Task: estimate the PET-OMat-S (machine-learned potential) result for MgCd3Hg3S7 in Cm.
Answer: bulk modulus 52 GPa

Task: estimate the DFT (PBEsol) result for VW$_2$GeSi$_5$ in No. 107.
Answer: bulk modulus 208 GPa

Task: estimate the DFT (PBEsol) result for MgHf$_4$Zn in No. 123.
Answer: bulk modulus 88 GPa

Task: estimate the DFT (r2SCAN) result for ScCuSe$_2$ in No. 164.
Answer: bulk modulus 80 GPa

Q: What does DFT (PBEsol) give for SrIr$_2$As$_2$ in No. 139?
A: The bulk modulus is 100 GPa.

Q: What does DFT (r2SCAN) give for Sr$_2$RhAuN in No. 123?
A: The bulk modulus is 75 GPa.

Q: What does PET-MAD-S 1.6+D3(BJ) (machine-learned potential) give for CuAg3Cd2Ge2Te8 in C2?
A: The bulk modulus is 46 GPa.

Task: estimate the DFT (PBEsol) result for Au$_2$ZnAl$_2$ in No. 59.
Answer: bulk modulus 120 GPa

Q: What does SevenNet-l3i5 (machine-learned potential) give for BNbO$_4$ in No. 216?
A: The bulk modulus is 127 GPa.

Q: What does MACE-MPA-0 (machine-learned potential) give for Ag$_{21}$Al$_2$Sn in No. 71?
A: The bulk modulus is 78 GPa.

Task: estimate the rVV10 result for Hf4Se7S in Pm.
Answer: bulk modulus 35 GPa

Q: What does MACE-MPA-0 (machine-learned potential) give for Cu$_2$HfS$_2$Se in No. 12?
A: The bulk modulus is 44 GPa.

Task: estimate the DFT (PBEsol) result for VWSn in No. 139.
Answer: bulk modulus 155 GPa

Q: What does SevenNet-l3i5 (machine-learned potential) give for BaNiRuGe2 in I-4m2 (remark: doubtful: it relaxed to a cell whose proportions differ from the given one's by over 8%)?
A: The bulk modulus is 55 GPa.

Task: estimate the DFT (PBEsol) result for Ta$_4$PtNi in No. 124.
Answer: bulk modulus 242 GPa

Q: What does DFT (PBEsol) give for Sc$_3$As$_2$S in No. 164?
A: The bulk modulus is 96 GPa.